Computed values

When LiScSe2 [#164] is calculated with PBEsol, the volume is 19.8 Å³/atom.